First-principles data

Compound, Space group, Case, Theory, Remark, Surface energy [J m-2]
BaTiS4, C2/c, "(001) surface, 11.1 Å film", r2SCAN+D3(BJ), -, 0.4
CaZnGe, P-62m, "(10-10) surface, 17.9 Å film", HSE06, doubtful: it includes the strain energy of another functional's geometry, 1.1
PtAuAg₂(112̄0) surface, "P6̄m2, no. 187", 8.4 Å slab, HSE06, doubtful: it includes the strain energy of another functional's geometry, 1.2
CaLa2Te3, P-3m1, "(10-10) surface, 3.9 Å film", PBEsol, -, 0.9
VIrGa, P-62m, "(10-10) surface, 6.2 Å film", r2SCAN+rVV10, "doubtful: the cells may be in different spin or electronic states, so their differences needn't come from the stated change", 2.6
InGaB₂As₄(010) surface, "P1, no. 1", 7.4 Å slab, PBEsol, -, 0.6
Mg₂ScPd₂(101̄1) surface, "P3̄m1, no. 164", 12.7 Å slab, r2SCAN+SOC, doubtful: it includes the strain energy of another functional's geometry, 1.1
Pd₃Ge(010) surface, "Pnma, no. 62", 7.8 Å slab, r²SCAN, -, 1.6
Sr₅AgO₆(010) surface, "C2/m, no. 12", 10.5 Å slab, HSE06, doubtful: it includes the strain energy of another functional's geometry, 1.1
MgLaPd₂Ge₂(101̄0) surface, "P3̄m1, no. 164", 15.0 Å slab, PBEsol, -, 1.5
Ni3Cu4, C2/m, "(100) surface, 8.2 Å film", PET-OMat-S (machine-learned potential), -, 1.9
BaTeSe₂(001) surface, "C2/c, no. 15", 10.8 Å slab, PET-OMat-S (machine-learned potential), -, 0.2
La₃PSe₂(001) surface, "Immm, no. 71", 12.8 Å slab, r2SCAN+SOC, -, 0.8
Sr₂AuBi(110) surface, "Fm3̄m, no. 225", 13.9 Å slab, r2SCAN+SOC, doubtful: it includes the strain energy of another functional's geometry, 0.5
HfNi₃Zn₂(101̄0) surface, "P3̄m1, no. 164", 7.2 Å slab, PBEsol, -, 2.1
PtNi₄Cu₄(100) surface, "I4/mmm, no. 139", 15.2 Å slab, LDA, doubtful: it includes the strain energy of another functional's geometry, 3.0
V₃PO₇(112̄0) surface, "R3m, no. 160", 8.0 Å slab, SevenNet-l3i5 (machine-learned potential), -, 1.3
FeW₃(110) surface, "Fm3̄m, no. 225", 8.7 Å slab, EAM (force field), -, 2.5
In₄GaAs₅(112̄0) surface, "R3m, no. 160", 6.4 Å slab, r²SCAN, -, 0.6
ScRhAs(101̄0) surface, "P6̄2m, no. 189", 17.0 Å slab, PBEsol, -, 1.8
UBiTe(100) surface, "P4/nmm, no. 129", 8.7 Å slab, PBEsol+D4, doubtful: it includes the strain energy of another functional's geometry, 1.1
Ca₃PbH₂(110) surface, "Cmcm, no. 63", 6.9 Å slab, HSE06, doubtful: it includes the strain energy of another functional's geometry, 0.8
V₄W₃Mn(110) surface, "P4/mmm, no. 123", 4.2 Å slab, LDA, doubtful: it includes the strain energy of another functional's geometry, 3.5
CoNi3, P-6m2, "(11-20) surface, 4.9 Å film", PBEsol, -, 2.8